| Formula | Space group | System | Theory | Remark | Result | expt. |
|---|---|---|---|---|---|---|
| lonsdaleite Si | - | (0001) surface plane, 9.5 Å film, hydrogen-capped | DFT-PBEsol | - | EA 3.82 eV | - |
| AgAuS | Cmcm, No. 63 | - | PET-OMat-S+D3(BJ) (machine-learned potential) | - | average volume per atom 19.7 Å3/atom | - |
| BaCuZnAs2 | I-4m2, No. 119 | - | DFT-PBE | - | density of states N(E) averaged over approximately E_F ± 0.4 eV 0.401 states/eV per atom; G_VRH 22.08 GPa; polycrystalline Young's modulus (Hill) 58.08 GPa; elastic stiffness coefficient c11 105.7 GPa; elastic stiffness coefficient c12 21.07 GPa; elastic stiffness coefficient c13 44.35 GPa | - |
| In2S3 | R-3c, No. 167 | (0001) surface plane, 6.0 Å film | HSE06@PBE | - | EA 4.42 eV | - |
| Fe2CoAu | Pmmm, No. 47 | (110) surface plane, 4.3 Å film | EAM (force field) | - | surface formation energy 1.45 J/m2 | - |
| CdZnTe2 | P3m1, No. 156 | (11-20) surface plane, 4.4 Å film | DFT (LDA) | - | ionization potential 5.72 eV | - |
| PdTa2Te3Se3 | - | sheet | DFT-PBE | - | average nearest-neighbor distance ⟨d_NN⟩ 2.613 Å; geometric thickness (center to center of the outermost atoms) 4.023 Å; unit-cell parameter a 3.498 Å; b-axis length 19.70 Å; avg. distance from Te to its 3 NNs 2.775 Å | - |
| Ge3Sn | C2/m | - | DFT-PBEsol | - | density of states N(E) averaged over approximately E_F ± 0.4 eV 0.127 states/eV per atom | - |
| stishovite (SiO2) | - | - | DFT (LDA) | - | unit-cell parameter a 4.162 Å; c-axis lattice parameter 2.673 Å | a = 4.179, c = 2.665 Å (stishovite, 298 K, X-ray diffraction) |
| HfTiCl8 | P2, No. 3 | - | r²SCAN+rVV10 | - | ΔE_f -2.03 eV/atom | - |
| GaAlAsSb | P3m1 | (11-20) surface, 4.2 Å film | HSE06@PBE | - | calculated minimum direct band gap 2.233 eV | - |
| SnSi3C4 | P3m1, No. 156 | - | SCAN | - | calculated largest energy gap near the Fermi level 1.334 eV; calculated energy gap between occupied and unoccupied states 1.334 eV | - |
| WC-type MoC | - | manganese substitutional on molybdenum (Mn(Mo)), 5.56% Mn | DFT-PBEsol | - | density of states N(E) averaged over approximately E_F ± 0.4 eV 0.222 states/eV per atom | - |
| GaAlNP | R3m, No. 160 | (11-20) surface plane, 8.6 Å film | DFT-r2SCAN | - | surface formation energy 0.42 J/m2 | - |
| NiSnBr6 | R3 | sheet, 1 layer | PW91 | doubtful: it includes the strain energy of another functional's geometry | ΔE_f -0.68 eV/atom | - |
| IrCuAl2 | Cmme, No. 67 | (110) surface plane, 10.8 Å film | rev-vdW-DF2 | - | density of states N(E) averaged over approximately E_F ± 0.2 eV 0.313 states/eV per atom | - |
| GaAl5P6 | C2/m, No. 12 | - | PET-OMat-S (machine-learned potential) | - | ΔE_f -0.29 eV/atom | - |
| In3GaAs2Sb2 | Pm, No. 6 | neutral indium monovacancy (V(In)) (site 2 of 3), 32-atom cell | revPBE | - | density of states N(E) averaged over approximately E_F ± 0.4 eV 0.218 states/eV per atom | - |
| Ta2NbGe6 | C222, No. 21 | - | DFT-PBEsol | - | theoretical density 10.37 g/cm3; average nearest-neighbor distance ⟨d_NN⟩ 2.655 Å; unit-cell parameter a 4.940 Å; b-axis length 8.560 Å; c-axis lattice parameter 6.743 Å; avg. distance from Ta to its 10 NNs 2.780 Å | - |
| LiNbO3 | - | (10-11) film, about 9 Å thick, with Se for the outermost O | optB88-vdW | - | EA 4.68 eV | - |
| CoNi | Pmmn, No. 59 | (001) surface plane, 17.1 Å film | DFT-PBEsol | - | surface formation energy 3.50 J/m2 | - |
| In2PAs | R3m, No. 160 | zinc substitutional on indium (Zn(In)) (next to 1 As and 3 P), 1 in 14 | PBE+D3(BJ) | - | calculated energy gap between occupied and unoccupied states 0.000 eV | - |
| MnNiTe2 | R3m, No. 160 | - | rev-vdW-DF2 | - | density of states N(E) averaged over approximately E_F ± 0.2 eV 0.474 states/eV per atom; average Fermi velocity 4.183 10⁵ m/s; DOS spin polarization near E_F 32.67 %; maximum atom-resolved spin moment 3.244 Bohr magnetons | - |
| WMoC2 | P-3m1 | In substituting for Mo, 11.1% In | DFT-r2SCAN | - | density of states N(E) averaged over approximately E_F ± 0.4 eV 0.314 states/eV per atom | - |